Relaxed structures from a DFT study of interstitial N near the interface of SiO2 on Si3N4

They can include metastable forms and reference structures, such as a clean host or a free molecule. Learned potentials proposed many of the starting structures, and made any amorphous part.

A periodic cell (H11N82O75Si97, charge -3), relaxed in r2SCAN:
265
Lattice="11.3 0 0 0 11.3 0 0.0291 0.0511 25.4063" pbc="T T T"
O 6.289 10.118 0.115
Si 6.855 8.594 0.229
N 1.785 6.437 0.329
Si 3.198 9.709 0.277
O 10.491 10.565 0.327
O 8.991 5.876 0.361
N 10.715 7.84 0.432
Si 9.63 2.232 0.672
O 4.973 5.907 0.802
N 4.17 8.347 0.798
O 11.089 2.919 0.906
N 1.662 9.248 0.856
Si 1.156 1.985 1.042
Si 6.11 4.79 1.086
N 3.768 11.127 1.06
N 8.31 3.087 1.28
Si 3.471 3.81 1.319
Si 5.501 10.897 1.258
Si 10.002 6.596 1.402
N 6.265 1.025 1.595
O 2.553 2.516 1.667
N 5.082 3.497 1.721
N 9.255 0.851 1.815
N 6.612 7.945 1.814
Si 10.614 11.112 1.887
N 11.198 5.488 1.991
Si 1.52 6.114 1.953
Si 7.773 1.586 2.062
N 0.673 0.864 2.207
N 2.708 4.943 2.323
N 7.105 5.271 2.424
Si 5.018 8.401 2.359
Si 1.304 9.178 2.56
Si 5.516 2.139 2.714
Si 8.039 3.884 2.793
N 10.979 9.751 2.847
N 5.2 10.043 2.775
Si 7.391 6.919 2.946
N 9.147 7.112 2.875
H 10.268 9.031 2.932
Si 3.75 11.008 2.869
N 1.48 7.529 3.052
N 7.073 2.535 3.392
Si 10.977 4.615 3.457
H 3.617 6.877 3.473
N 2.379 10.174 3.493
N 4.308 1.251 3.616
N 0.873 3.42 3.734
N 9.487 3.848 3.73
N 4.399 7.481 3.676
Si 0.705 1.688 3.824
Si 2.381 4.234 3.846
H 9.733 1.902 4.112
N 10.457 1.27 4.417
Si 9.663 6.74 4.52
N 11.164 6.007 4.621
N 6.824 7.401 4.555
N 2.419 5.664 4.714
Si 1.355 6.923 4.718
N 1.967 1.14 4.875
N 3.446 3.523 4.97
Si 3.529 1.859 5.103
N 8.432 5.58 5.071
Si 1.894 10.713 5.095
H 7.419 2.468 5.191
Si 5.246 7.22 5.152
Si 9.018 4.051 5.456
N 0.33 10.418 5.656
Si 10.286 0.316 5.775
N 9.273 7.802 5.821
N 8.067 2.729 5.94
Si 7.793 6.872 5.901
Si 3.322 4.995 5.952
N 4.884 5.671 5.991
N 1.872 7.714 6.182
N 3.088 10.155 6.212
N 8.922 10.694 6.26
H 10.813 5.077 6.378
H 5.551 10.697 6.386
N 5.084 8.294 6.527
N 4.183 1.545 6.665
N 10.142 4.372 6.654
Si 3.373 8.539 6.785
Si 9.317 9.103 6.895
Si 4.289 11.143 6.97
N 10.749 0.884 7.28
N 2.305 5.19 7.348
Si 5.805 5.281 7.42
N 7.017 6.566 7.368
Si 0.362 10.665 7.381
Si 7.473 2.501 7.539
N 6.067 3.556 7.614
Si 1.845 6.809 7.731
N 7.72 9.173 7.735
Si 6.354 8.151 7.847
Si 8.003 10.92 7.763
N 6.806 0.886 7.889
N 10.775 9.296 7.925
N 1.63 0.238 8.136
Si 4.677 2.568 8.086
N 0.602 3.2 8.177
Si 10.262 3.829 8.238
N 3.196 7.698 8.291
Si 0.53 1.536 8.41
N 8.926 2.755 8.471
Si 1.962 4.088 8.617
N 4.221 10.852 8.677
N 4.921 5.564 8.828
N 3.278 3.124 8.858
N 0.589 6.956 8.895
Si 5.664 0.384 9.228
N 8.904 11.216 9.183
Si 0.264 8.619 9.303
Si 4.316 7.037 9.437
N 5.657 8.149 9.439
Si 2.571 10.99 9.459
Si 9.402 1.532 9.595
N 10.215 4.898 9.574
H 5.24 4.973 9.588
N 5.107 1.883 9.686
N 1.704 9.536 9.84
N 11.072 1.421 9.943
N 1.701 4.854 10.14
H 9.437 4.74 10.198
Si 0.246 5.777 10.203
N 6.502 10.66 10.251
Si 3.558 2.309 10.413
N 2.43 1.022 10.621
Si 8.069 11.237 10.684
N 10.862 8.661 10.833
Si 5.928 9.145 10.827
N 8.39 1.648 10.951
N 3.852 6.523 11.002
H 8.767 7.008 11.066
Si 2.906 5.062 11.347
Si 0.524 0.901 11.425
Si 1.099 9.36 11.495
N 3.645 3.516 11.686
Si 9.952 7.552 11.748
N 11.166 6.279 11.829
N 4.54 9.156 11.846
O 7.132 8.805 11.895
N 0.639 10.76 12.139
N 8.733 10.865 12.233
Si 3.723 7.69 12.281
N 2.022 8.104 12.355
Si 9.057 1.306 12.495
N 10.698 1.83 12.547
O 2.222 5.521 12.751
O 5.585 4.758 12.912
Si 1.14 6.727 12.93
Si 7.502 10.004 12.997
N 6.129 11.108 12.988
Si 4.666 10.24 13.24
Si 4.458 3.587 13.268
N 9.594 8.184 13.301
O 3.292 11.019 13.341
H 10.208 8.971 13.514
O 7.967 1.771 13.636
O 5.314 2.272 13.628
N 4.589 7.066 13.727
Si 6.464 1.199 13.939
Si 5.948 5.998 13.893
O 7.397 6.801 13.902
Si 0.178 2.114 14.039
O 1.298 1.002 14.141
O 0.925 3.553 14.171
O 3.48 3.904 14.539
O 0.77 7.082 14.472
Si 8.405 7.968 14.514
N 7.636 9.503 14.641
O 1.367 9.679 14.668
Si 2.268 11.107 14.657
N 4.962 9.52 14.793
O 10.342 2.031 15.178
Si 4.454 7.97 15.206
O 6.113 5.187 15.304
O 6.424 0.561 15.448
Si 2.052 3.646 15.382
Si 1.441 8.267 15.424
Si 6.311 10.222 15.593
O 2.964 7.814 15.746
O 9.062 7.728 15.976
N 3.007 0.08 16.066
O 1.978 2.411 16.332
O 1.489 4.882 16.378
O 5.473 7.385 16.361
Si 6.201 5.973 16.705
Si 10.52 1.848 16.771
O 10.307 5.677 16.907
O 0.757 8.319 16.887
O 0.265 0.706 17.137
Si 1.96 0.712 17.196
O 8.991 1.502 17.215
O 6.222 9.929 17.197
O 7.677 6.129 17.344
Si 9.177 6.744 17.255
Si 0.22 4.714 17.388
O 10.862 3.253 17.497
O 5.436 5.063 17.763
Si 1.139 9.174 18.24
O 1.954 10.493 18.173
O 4.853 2.697 18.383
Si 8.106 1.744 18.51
O 2.395 1.588 18.57
O 7.395 3.218 18.553
Si 5.911 10.738 18.57
O 6.99 0.617 18.661
Si 5.903 3.852 18.715
O 9.505 7.38 18.731
O 4.497 0.122 18.811
O 10.952 9.555 18.806
O 0.526 5.133 18.938
Si 3.888 1.588 19.058
O 1.865 8.081 19.266
Si 9.889 8.697 19.598
O 9.08 1.496 19.783
O 8.527 9.509 19.851
O 6.038 9.774 19.896
O 5.82 4.561 20.181
O 3.82 6.447 20.215
Si 0.695 4.863 20.507
Si 2.45 7.294 20.523
O 3.934 2.047 20.631
O 1.77 3.668 20.709
Si 7.317 9.796 20.869
Si 4.846 5.505 21.057
O 1.335 6.241 21.112
O 10.518 8.586 21.123
Si 8.935 0.917 21.269
O 10.599 4.432 21.3
Si 3.107 3.14 21.446
O 7.613 11.275 21.525
O 10.192 11.267 21.637
O 2.877 8.332 21.728
O 3.971 4.44 21.923
O 5.763 6.435 22.006
O 7.197 8.668 22.04
O 8.917 2.3 22.135
Si 10.801 9.853 22.116
O 1.087 10.165 22.323
Si 10.006 3.458 22.479
O 2.65 2.384 22.79
Si 6.774 7.338 22.868
Si 2.171 9.129 22.922
O 11.258 2.604 23.03
O 8.075 6.443 23.278
O 10.12 9.408 23.517
Si 1.403 2.865 23.656
O 9.312 4.27 23.717
O 1.435 4.546 23.756
O 1.257 8.089 23.782
O 3.663 6.502 23.997
O 3.192 9.78 24.032
Si 8.319 5.323 24.435
N 6.095 7.738 24.396
Si 2.521 5.457 24.559
H 9.519 1.78 24.718
O 1.519 1.818 24.899
O 6.898 4.743 25.023
Si 4.679 7.136 25.127
Si 9.952 9.24 25.096
O 3.36 4.208 25.175
Si 1.065 7.958 25.37
O 8.433 8.857 25.376

A periodic cell (H11N82O75Si97, charge -1), relaxed in r2SCAN:
265
Lattice="11.3 0 0 0 11.3 0 0.0291 0.0511 25.4063" pbc="T T T"
O 6.319 10.137 0.128
Si 6.888 8.614 0.22
N 1.812 6.461 0.328
Si 3.236 9.725 0.293
O 10.514 10.583 0.313
O 9.01 5.901 0.383
N 10.737 7.861 0.416
Si 9.649 2.249 0.678
O 5.004 5.926 0.79
N 4.209 8.36 0.8
O 11.105 2.942 0.914
N 1.695 9.266 0.86
Si 1.173 2.01 1.049
Si 6.134 4.806 1.093
N 3.796 11.143 1.078
N 8.325 3.099 1.284
Si 3.494 3.824 1.322
Si 5.529 10.911 1.273
Si 10.03 6.622 1.414
N 6.285 1.041 1.61
O 2.574 2.532 1.67
N 5.103 3.515 1.729
N 9.279 0.866 1.822
N 6.654 7.963 1.815
Si 10.636 11.123 1.877
N 11.225 5.511 1.996
Si 1.549 6.132 1.954
Si 7.794 1.598 2.071
N 0.687 0.884 2.214
N 2.734 4.961 2.33
N 7.125 5.288 2.437
Si 5.054 8.412 2.363
Si 1.328 9.194 2.564
Si 5.537 2.157 2.726
Si 8.057 3.897 2.795
N 11.003 9.768 2.846
N 5.227 10.053 2.789
N 9.175 7.116 2.907
H 10.293 9.049 2.943
Si 3.777 11.02 2.883
Si 7.42 6.934 2.956
N 1.504 7.546 3.058
N 7.097 2.55 3.405
Si 10.998 4.629 3.455
H 3.659 6.877 3.471
N 2.401 10.187 3.506
N 4.327 1.267 3.634
N 0.895 3.434 3.737
N 9.506 3.863 3.729
N 4.435 7.486 3.683
Si 0.72 1.702 3.834
Si 2.403 4.25 3.852
H 9.73 1.851 4.108
N 10.482 1.282 4.462
N 11.189 6.011 4.637
Si 9.687 6.739 4.556
N 6.855 7.388 4.585
N 2.443 5.681 4.723
Si 1.372 6.934 4.717
N 1.978 1.15 4.896
N 3.45 3.534 4.997
Si 3.543 1.87 5.114
N 8.478 5.57 5.144
Si 1.912 10.724 5.101
H 7.411 2.477 5.223
Si 5.269 7.219 5.164
Si 9.052 4.021 5.452
N 0.353 10.419 5.689
Si 10.313 0.325 5.816
Si 7.816 6.866 5.941
N 9.298 7.803 5.868
N 8.075 2.722 5.964
Si 3.321 5.006 5.969
N 4.887 5.677 6.025
N 1.876 7.724 6.195
N 3.103 10.166 6.231
H 10.934 4.928 6.333
N 8.951 10.697 6.307
H 5.569 10.694 6.436
N 10.246 4.236 6.608
N 5.091 8.29 6.554
N 4.197 1.553 6.689
Si 3.379 8.546 6.789
Si 9.339 9.101 6.938
Si 4.299 11.151 6.991
N 10.783 0.865 7.34
N 2.274 5.202 7.368
Si 5.812 5.29 7.445
N 7.025 6.574 7.41
Si 0.401 10.653 7.402
Si 7.495 2.498 7.565
N 6.091 3.566 7.658
Si 1.829 6.837 7.746
N 7.729 9.175 7.775
Si 8.013 10.915 7.786
N 6.821 0.885 7.928
Si 6.354 8.159 7.873
N 10.806 9.313 7.995
Si 4.697 2.577 8.098
N 1.669 0.207 8.187
Si 10.292 3.777 8.219
N 0.619 3.145 8.287
N 3.174 7.734 8.318
Si 0.562 1.484 8.481
N 8.96 2.713 8.504
Si 1.97 4.081 8.628
N 4.239 10.865 8.712
N 4.911 5.581 8.85
N 3.294 3.128 8.882
N 0.608 7.019 8.963
Si 5.679 0.398 9.25
N 8.899 11.192 9.227
Si 4.301 7.059 9.443
Si 0.294 8.675 9.387
N 10.233 4.889 9.516
N 5.63 8.178 9.474
Si 2.625 10.998 9.504
Si 9.431 1.492 9.637
H 5.258 5.016 9.617
N 5.122 1.894 9.712
N 11.112 1.278 10.038
H 9.342 4.961 9.986
N 1.726 9.601 9.984
N 1.696 4.857 10.142
Si 0.237 5.777 10.168
N 6.475 10.678 10.314
Si 3.587 2.328 10.428
N 2.457 1.029 10.698
Si 8.051 11.224 10.708
Si 5.859 9.175 10.866
N 8.412 1.632 10.993
N 3.836 6.544 11.019
H 8.78 7.159 11.011
N 10.913 8.777 10.95
Si 2.915 5.064 11.321
Si 0.629 0.856 11.507
Si 1.162 9.351 11.618
N 3.691 3.539 11.694
N 11.126 6.292 11.775
Si 9.96 7.614 11.763
N 4.455 9.202 11.915
O 7.037 8.799 11.953
Si 3.725 7.674 12.322
N 8.677 10.831 12.275
Si 9.028 1.255 12.532
N 2.012 8.054 12.468
N 0.94 10.77 12.473
N 10.709 1.718 12.623
O 2.196 5.46 12.723
O 5.676 4.769 12.915
Si 1.097 6.633 12.882
Si 7.409 10.007 13.025
N 6.034 11.116 13.059
Si 4.523 3.638 13.249
N 9.617 8.194 13.335
Si 4.571 10.251 13.348
H 10.249 8.955 13.581
O 3.195 11.024 13.616
O 7.953 1.715 13.695
O 5.304 2.305 13.708
N 4.637 7.06 13.734
Si 6.013 6.015 13.898
O 7.449 6.812 13.875
Si 6.429 1.194 14.005
Si 0.075 2.147 14.105
O 1.046 3.444 14.115
O 0.656 6.775 14.437
Si 1.724 10.799 14.361
O 3.543 4.046 14.52
Si 8.41 7.986 14.517
O 1.004 0.93 14.583
O 0.967 9.366 14.688
N 7.581 9.492 14.657
N 4.877 9.516 14.9
O 10.243 2.379 15.225
Si 4.405 7.926 15.219
Si 2.135 3.727 15.301
O 6.196 5.243 15.325
Si 1.287 7.94 15.384
O 6.354 0.54 15.51
O 2.865 7.701 15.583
Si 6.284 10.187 15.636
O 9.051 7.772 15.986
O 2.348 2.413 16.199
N 2.32 10.971 16.19
O 1.431 4.789 16.369
O 5.354 7.36 16.427
Si 6.18 5.996 16.749
Si 10.334 2.039 16.801
O 10.213 5.683 16.903
O 0.68 7.876 16.886
Si 1.78 1.087 16.963
O 0.156 0.949 17.141
O 8.848 1.581 17.183
O 6.243 9.888 17.237
Si 9.147 6.819 17.284
O 2.314 9.927 17.254
Si 0.157 4.793 17.414
O 7.624 6.256 17.442
O 10.811 3.336 17.62
O 5.385 5.013 17.716
Si 1.242 8.95 17.99
O 4.742 2.651 18.353
O 2.329 1.358 18.478
Si 8.019 1.759 18.539
O 7.302 3.215 18.562
O 11.191 9.611 18.634
Si 5.913 10.692 18.607
O 6.909 0.638 18.681
Si 5.802 3.819 18.704
O 9.605 7.524 18.687
O 4.45 11.327 18.784
O 0.536 5.261 18.916
Si 3.826 1.496 19.029
O 2.055 8.164 19.172
Si 10.048 8.86 19.51
O 9.064 1.494 19.739
O 8.669 9.651 19.793
O 6.128 9.756 19.921
O 5.758 4.538 20.152
O 3.863 6.49 20.233
Si 0.709 4.958 20.495
Si 2.517 7.369 20.507
O 3.796 1.992 20.574
O 1.782 3.748 20.632
Si 7.443 9.806 20.858
O 10.696 8.764 21.015
Si 4.859 5.514 21.074
O 1.357 6.35 21.055
Si 8.978 0.971 21.263
O 10.63 4.516 21.295
Si 3.073 3.157 21.415
O 7.691 11.285 21.535
O 10.273 0.073 21.627
O 2.893 8.428 21.694
O 3.971 4.429 21.901
O 5.82 6.425 21.994
O 7.325 8.636 21.982
O 8.94 2.383 22.069
Si 10.888 9.963 22.12
O 1.162 10.273 22.375
Si 10.031 3.524 22.472
O 2.617 2.403 22.75
Si 6.83 7.347 22.857
Si 2.22 9.189 22.942
O 11.271 2.651 23.008
O 8.119 6.454 23.287
O 10.167 9.445 23.474
Si 1.407 2.901 23.66
O 9.346 4.298 23.728
O 1.464 4.582 23.738
O 1.299 8.135 23.776
O 3.691 6.52 23.985
O 3.257 9.803 24.046
N 6.124 7.769 24.37
Si 8.347 5.343 24.456
Si 2.549 5.481 24.562
H 9.543 1.799 24.721
O 1.531 1.857 24.898
O 6.927 4.759 25.03
Si 4.714 7.157 25.116
Si 9.98 9.262 25.064
O 3.375 4.224 25.178
O 8.458 8.878 25.316
Si 1.094 7.984 25.367

A periodic cell (H11N82O75Si97, charge -1), relaxed in r2SCAN:
265
Lattice="11.3 0 0 0 11.3 0 0.0291 0.0511 25.4063" pbc="T T T"
O 6.308 10.139 0.14
Si 6.887 8.622 0.244
N 1.801 6.461 0.339
Si 3.224 9.721 0.304
O 10.521 10.588 0.304
O 8.974 5.926 0.384
N 10.727 7.859 0.417
Si 9.635 2.247 0.67
O 5.001 5.922 0.8
N 4.194 8.36 0.817
O 11.094 2.932 0.907
N 1.68 9.261 0.864
Si 1.166 2.006 1.043
Si 6.129 4.795 1.089
N 3.78 11.141 1.084
N 8.315 3.097 1.289
Si 3.482 3.824 1.327
Si 5.513 10.91 1.282
Si 10.011 6.622 1.411
N 6.27 1.039 1.612
O 2.562 2.532 1.674
N 5.091 3.51 1.731
N 9.262 0.858 1.805
N 6.639 7.966 1.83
Si 10.624 11.122 1.869
N 11.201 5.5 1.993
Si 1.526 6.125 1.959
Si 7.781 1.594 2.068
N 0.68 0.877 2.204
N 2.716 4.957 2.334
N 7.114 5.278 2.434
Si 5.039 8.412 2.374
Si 1.306 9.185 2.563
Si 5.523 2.152 2.728
Si 8.043 3.89 2.803
N 10.982 9.764 2.837
N 5.21 10.053 2.8
N 9.155 7.114 2.9
H 10.268 9.051 2.944
Si 3.758 11.014 2.884
Si 7.399 6.923 2.955
N 1.473 7.536 3.067
N 7.083 2.542 3.408
Si 10.979 4.612 3.453
H 3.621 6.882 3.453
N 2.382 10.176 3.501
N 4.308 1.261 3.632
N 0.876 3.42 3.733
N 9.494 3.839 3.738
N 4.404 7.476 3.677
Si 0.704 1.688 3.822
Si 2.381 4.237 3.849
H 9.725 1.876 4.093
N 10.457 1.27 4.431
Si 9.658 6.718 4.537
N 11.16 5.99 4.637
N 6.819 7.373 4.578
N 2.414 5.665 4.728
Si 1.34 6.916 4.722
N 1.954 1.132 4.892
N 3.426 3.518 4.993
Si 3.518 1.855 5.107
N 8.438 5.549 5.104
Si 1.883 10.705 5.091
H 7.411 2.455 5.205
Si 5.233 7.196 5.155
Si 9.027 4.016 5.462
N 0.314 10.401 5.657
Si 10.269 0.304 5.772
N 9.262 7.772 5.844
Si 7.781 6.836 5.92
N 8.061 2.705 5.96
Si 3.294 4.983 5.968
N 4.858 5.654 6.017
N 1.836 7.698 6.206
N 3.064 10.132 6.224
N 8.903 10.678 6.263
H 10.841 5.002 6.393
H 5.539 10.67 6.398
N 5.052 8.264 6.541
N 4.165 1.526 6.679
N 10.161 4.302 6.666
Si 3.343 8.513 6.795
Si 9.283 9.081 6.889
Si 4.27 11.121 6.961
N 10.727 0.851 7.299
N 2.255 5.167 7.367
Si 5.78 5.26 7.437
N 6.997 6.537 7.389
Si 0.347 10.633 7.368
Si 7.459 2.478 7.551
N 6.051 3.533 7.643
Si 1.802 6.793 7.746
N 7.683 9.149 7.728
Si 7.968 10.887 7.75
Si 6.319 8.12 7.842
N 6.786 0.863 7.905
N 10.743 9.284 7.938
N 1.622 0.201 8.131
Si 4.656 2.547 8.089
N 0.572 3.15 8.277
Si 10.238 3.786 8.26
N 3.15 7.683 8.32
Si 0.52 1.485 8.412
N 8.915 2.7 8.507
Si 1.938 4.066 8.638
N 4.202 10.833 8.682
N 4.882 5.533 8.846
N 3.248 3.09 8.875
N 0.551 6.952 8.936
Si 5.647 0.367 9.225
N 8.865 11.147 9.189
Si 0.208 8.609 9.306
N 5.614 8.122 9.433
Si 2.576 10.955 9.432
Si 4.277 7.008 9.452
Si 9.386 1.446 9.596
N 10.199 4.853 9.598
H 5.238 4.967 9.61
N 5.077 1.853 9.703
N 1.657 9.548 9.858
N 11.068 1.257 9.968
H 9.352 4.825 10.147
N 1.688 4.842 10.163
Si 0.22 5.747 10.218
N 6.456 10.635 10.262
Si 3.543 2.296 10.419
N 2.388 0.99 10.644
Si 8.03 11.158 10.686
Si 5.817 9.14 10.797
N 10.867 8.692 10.89
N 8.414 1.56 10.978
N 3.844 6.506 11.042
H 8.755 7.068 11.05
Si 0.615 0.848 11.384
Si 2.907 5.037 11.362
Si 1.152 9.206 11.47
N 3.643 3.478 11.705
N 4.358 9.239 11.734
N 11.129 6.266 11.844
Si 9.931 7.559 11.786
O 6.933 8.751 11.942
N 0.911 10.67 12.279
N 8.613 10.744 12.264
Si 3.778 7.673 12.35
N 2.018 8.008 12.38
Si 9.027 1.158 12.506
N 10.737 1.579 12.604
O 2.177 5.403 12.775
O 5.62 4.708 12.892
Si 1.128 6.63 12.938
Si 7.291 9.957 13.026
N 6.004 11.145 13
Si 4.461 10.4 13.073
Si 4.508 3.554 13.256
N 9.561 8.191 13.332
O 3.184 0.101 13.355
H 10.131 9.007 13.533
O 7.994 1.678 13.659
O 5.355 2.267 13.679
N 4.668 7.005 13.738
Si 1.714 10.791 13.791
Si 5.996 5.938 13.898
O 7.458 6.73 13.89
Si 6.468 1.169 13.988
Si 0.06 1.867 14.151
O 1.111 3.088 14.211
N 4.359 9.409 14.369
O 0.805 6.925 14.506
Si 8.34 7.967 14.522
O 0.877 0.56 14.645
O 3.54 3.794 14.584
N 7.421 9.435 14.659
O 1.56 9.461 14.669
O 10.184 2.107 15.215
O 6.227 5.075 15.281
Si 4.518 8 15.262
Si 2.211 3.313 15.398
Si 1.583 8.037 15.438
O 6.472 0.576 15.504
O 3.05 7.513 15.819
N 4.728 9.724 15.815
Si 6.338 10.261 15.852
O 9.07 7.836 15.966
O 2.438 1.899 16.212
O 5.709 7.341 16.251
O 1.496 4.363 16.461
Si 6.374 5.927 16.647
Si 10.21 2.003 16.82
O 10.547 5.89 16.815
O 0.84 8.287 16.855
Si 9.298 6.835 17.21
O 0.121 1.074 17.325
O 8.757 1.492 17.266
O 7.874 6.05 17.282
Si 1.728 0.943 17.364
Si 0.173 4.696 17.378
O 10.463 3.445 17.468
O 6.615 10.123 17.466
O 1.964 10.625 17.495
O 5.525 5.136 17.738
Si 1.227 9.289 18.072
O 4.791 2.794 18.368
O 7.385 3.332 18.631
O 2.352 1.611 18.708
Si 8.036 1.847 18.66
Si 5.88 3.939 18.736
O 9.636 7.55 18.651
O 11.096 9.732 18.714
O 4.463 0.164 18.758
Si 5.965 10.851 18.755
O 0.549 5.064 18.898
O 6.843 0.865 19.025
Si 3.915 1.653 19.11
O 2.086 8.428 19.189
Si 9.995 8.874 19.534
O 9.154 1.558 19.789
O 8.599 9.625 19.839
O 6.07 9.907 20.081
O 5.772 4.646 20.184
O 3.847 6.572 20.172
Si 2.513 7.478 20.444
Si 0.743 4.967 20.491
O 3.976 2.137 20.658
O 1.847 3.805 20.72
O 1.329 6.438 20.902
O 10.659 8.759 21.034
Si 7.434 9.87 20.951
Si 4.849 5.637 21.06
Si 9.037 1.013 21.308
O 10.672 4.557 21.321
Si 3.161 3.254 21.486
O 10.322 0.092 21.646
O 7.759 11.335 21.614
O 2.907 8.434 21.71
O 3.996 4.571 21.949
O 5.786 6.576 21.968
O 8.978 2.423 22.115
O 7.342 8.712 22.081
Si 10.887 9.96 22.129
O 1.164 10.257 22.379
Si 10.075 3.563 22.495
O 2.703 2.464 22.8
Si 6.825 7.394 22.885
O 11.317 2.67 23
Si 2.222 9.182 22.954
O 8.087 6.443 23.272
O 10.161 9.445 23.481
Si 1.445 2.926 23.667
O 1.47 4.61 23.738
O 9.388 4.336 23.753
O 1.297 8.124 23.779
O 3.691 6.542 24.006
O 3.252 9.801 24.059
N 6.128 7.771 24.405
Si 8.337 5.35 24.453
Si 2.553 5.498 24.572
H 9.525 1.812 24.708
O 1.542 1.866 24.895
O 6.921 4.746 25.024
Si 4.714 7.163 25.138
Si 9.977 9.266 25.069
O 3.368 4.232 25.183
O 8.455 8.896 25.342
Si 1.083 7.979 25.37
